DFT results

With r2SCAN+D3(BJ), we obtain for trigonal S4Se6V5 (P3m1) (-3.6% uniaxial strain along [1-100], other dimensions held) an average nearest-neighbour interatomic distance of 2.367 Å, a d_min(Se–first shell) of 2.427 Å and a maximum first-shell bond length around selenium of 2.472 Å.

With HSE06, we obtain for tetragonal Ag2CdSiTe4 (I-4) (on the lattice of Ag2ZnSiTe4) an average nearest-neighbour interatomic distance of 2.600 Å and a mean bond length between the Cd site and its 4 nearest neighbours of 2.781 Å.

Calculations on monoclinic tungstia (P21/c) (+1.5% biaxial strain in the (010) plane, other dimensions held) with PBEsol yield an average nearest-neighbour interatomic distance of 1.806 Å, a d_min(W–first shell) of 1.781 Å and a maximum first-shell bond length around tungsten of 2.118 Å.

Calculations on orthorhombic NbPdSi (Pnma) (+2% uniaxial strain along [100], other dimensions held) with r2SCAN yield an average nearest-neighbour interatomic distance of 2.519 Å, a d_min(Si–first shell) of 2.425 Å and a maximum first-shell bond length around silicon of 2.773 Å.

Calculations on orthorhombic C5Mo3TiW (Amm2) (on the lattice of WMo3CrC5) with r2SCAN yield an average nearest-neighbour interatomic distance of 2.157 Å and a mean bond length between the Ti site and its 6 nearest neighbours of 2.192 Å.

Calculations on trigonal AlSbSn (P-3m1) (on the lattice of AlGeSb) with r2SCAN yield an average nearest-neighbour interatomic distance of 2.578 Å and a mean bond length between the Sn site and its 4 nearest neighbours of 2.677 Å.

Calculations on rhombohedral Ca2Cu9Sr (R-3m) (-3% biaxial strain in the (0001) plane, other dimensions held) with r2SCAN yield an average nearest-neighbour interatomic distance of 2.606 Å, a d_min(Ca–first shell) of 2.958 Å and a maximum first-shell bond length around calcium of 3.539 Å.

With r2SCAN, we obtain for bcc elemental tantalum (+2.25% shear strain between [001] and [110]) an average nearest-neighbour interatomic distance of 2.831 Å, a d_min(Ta–first shell) of 2.831 Å and a maximum first-shell bond length around tantalum of 2.892 Å.

With r2SCAN, we obtain for Ba4RhP (C2/m) (+1.6% biaxial strain in the (001) plane, other dimensions held) an average nearest-neighbour interatomic distance of 3.088 Å, a d_min(P–first shell) of 3.146 Å and a maximum first-shell bond length around phosphorus of 3.169 Å.

With r2SCAN, we obtain for monoclinic As3Mg3Pb2Sb3Sn (Cm) (on the lattice of Cd3SnPb2As3Sb3) an average nearest-neighbour interatomic distance of 2.689 Å and a mean bond length between the Mg site and its 4 nearest neighbours of 2.730 Å.

With PBEsol, we obtain for tetragonal LaMnP2V (I-4m2) (on the lattice of SrVMnP2) (remark: doubtful) an average nearest-neighbour interatomic distance of 2.505 Å and a mean bond length between the La site and its 8 nearest neighbours of 3.137 Å.

Calculations on stannite CuInMn2Se4 (+1% uniaxial strain along [110], other dimensions held) with HSE06 yield an average nearest-neighbour interatomic distance of 2.513 Å, a d_min(In–first shell) of 2.607 Å and a maximum first-shell bond length around indium of 2.610 Å.

With r2SCAN, we obtain for trigonal CGeHfNb (P-3m1) (on the lattice of HfNbCSn) an average nearest-neighbour interatomic distance of 2.432 Å and a mean bond length between the Ge site and its 12 nearest neighbours of 3.136 Å.

Calculations on MgK2SnS4 (P-42m) (on the lattice of MgAg2SnS4) with r2SCAN yield an average nearest-neighbour interatomic distance of 2.411 Å and a mean bond length between the K site and its 4 nearest neighbours of 2.696 Å.

Calculations on monoclinic AlN4Sc3 (P2/m) (+1.5% biaxial strain in the (100) plane, other dimensions held) with r2SCAN yield an average nearest-neighbour interatomic distance of 2.177 Å, a d_min(N–first shell) of 2.116 Å and a maximum first-shell bond length around nitrogen of 2.292 Å.

Calculations on monoclinic Co4NiPt3 (Cm) (on the lattice of Co4PdPt3) with PBEsol yield an average nearest-neighbour interatomic distance of 2.459 Å and a mean bond length between the Ni site and its 13 nearest neighbours of 2.682 Å.

Calculations on trigonal Cd2PbS3 (P-3m1) (on the lattice of Mg2PbS3) with r2SCAN yield an average nearest-neighbour interatomic distance of 2.700 Å and a mean bond length between the Cd site and its 6 nearest neighbours of 2.672 Å.

With r2SCAN, we obtain for TaAl (P4/mmm) (on the lattice of TaRu) an average nearest-neighbour interatomic distance of 2.743 Å and a mean bond length between the Al site and its 14 nearest neighbours of 2.924 Å.

Calculations on InGa6P3As4 (R3m) (+3% biaxial strain in the (0001) plane, other dimensions held) with r2SCAN yield an average nearest-neighbour interatomic distance of 2.441 Å, a d_min(P–first shell) of 2.372 Å and a maximum first-shell bond length around phosphorus of 2.541 Å.

Calculations on Y3Ga3Zn2N2 (R-3m) (on the lattice of Y3Sc3Zn2N2) with r2SCAN yield an average nearest-neighbour interatomic distance of 2.235 Å and a mean bond length between the Ga site and its 2 nearest neighbours of 2.533 Å.

Calculations on tetragonal Ge2NiSeTe2 (I4/mmm) (on the lattice of SnGe2SeTe2) with r2SCAN yield an average nearest-neighbour interatomic distance of 2.545 Å and a mean bond length between the Ni site and its 6 nearest neighbours of 2.847 Å.

With r2SCAN, we obtain for MgCu2SiTe4 (Amm2) (on the lattice of MgCu2GeTe4) an average nearest-neighbour interatomic distance of 2.577 Å and a mean bond length between the Si site and its 4 nearest neighbours of 2.656 Å.

With r2SCAN, we obtain for monoclinic chromium(II) pyrophosphate (P21/c) (on the lattice of Co2P2O7) an average nearest-neighbour interatomic distance of 1.598 Å and a mean bond length between the Cr site and its 6 nearest neighbours of 2.134 Å.

Calculations on triclinic C5H4N2O3S2 (P-1) (-3.6% biaxial strain in the (001) plane, other dimensions held) with r2SCAN+D3(BJ) yield an average nearest-neighbour interatomic distance of 1.231 Å, a d_min(S–first shell) of 1.727 Å and a maximum first-shell bond length around sulfur of 1.750 Å.

Calculations on LaSI (R-3m) (on the lattice of SmSI) with rev-vdW-DF2 yield an average nearest-neighbour interatomic distance of 2.955 Å and a mean bond length between the La site and its 4 nearest neighbours of 2.802 Å.

Calculations on orthorhombic Mo2PtRh (Cmmm) (+2.25% shear strain between [100] and [010]) with r2SCAN yield an average nearest-neighbour interatomic distance of 2.715 Å, a d_min(Pt–first shell) of 2.715 Å and a maximum first-shell bond length around platinum of 2.806 Å.

With r2SCAN, we obtain for rhombohedral Be2HgSe5Zn2 (R3m) (+1.5% uniaxial strain along [11-20], other dimensions held) an average nearest-neighbour interatomic distance of 2.358 Å, a d_min(Hg–first shell) of 2.610 Å and a maximum first-shell bond length around mercury of 2.629 Å.

Calculations on rhombohedral NiO6Y2Zn (R-3) (on the lattice of Y2PdZnO6) with HSE06 yield an average nearest-neighbour interatomic distance of 1.997 Å and a mean bond length between the Ni site and its 6 nearest neighbours of 1.901 Å.

With r2SCAN, we obtain for orthorhombic AuBa2N (Cmcm) (+2% biaxial strain in the (001) plane, other dimensions held) an average nearest-neighbour interatomic distance of 2.888 Å, a d_min(N–first shell) of 2.745 Å and a maximum first-shell bond length around nitrogen of 2.869 Å.

Calculations on β-tellurium(VI) oxide (+6.75% shear strain between [1-100] and [11-20]) with HSE06 yield an average nearest-neighbour interatomic distance of 1.897 Å, a d_min(O–first shell) of 1.881 Å and a maximum first-shell bond length around oxygen of 1.932 Å.

With r2SCAN+D3(BJ), we obtain for 1T-niobium(IV) sulfide (P-3m1) (-1.5% uniaxial strain along [0001], other dimensions held) an average nearest-neighbour interatomic distance of 2.469 Å, a d_min(Nb–first shell) of 2.469 Å and a maximum first-shell bond length around niobium of 2.469 Å.

Calculations on orthorhombic CoGePtSi (Pmc21) (+1.8% shear strain between [001] and [100]) with r2SCAN yield an average nearest-neighbour interatomic distance of 2.343 Å, a d_min(Co–first shell) of 2.304 Å and a maximum first-shell bond length around cobalt of 2.925 Å.